Computed values

Task: estimate the HSE06 on r2SCAN geometries result for a Zn atom (bonded to 3 O; 3.40 Å from the defect) at interstitial H (charge -1; as a hydroxyl; nearest metals Zn at 2.4 Å, In at 2.7 Å, Ga at 3.0 Å, Zn at 3.4 Å and Zn at 4.0 Å) in a-InGaZnO4 (low density, 4.75 g/cc) (remark: such values missed their lab check; a learned potential made the glass; metals trap two of the electrons, and in HSE06 such forms are almost never as stable as charge +1; includes a lasting rearrangement of the glass).
Answer: ⁶⁷Zn quadrupolar coupling constant C_Q 46.9 MHz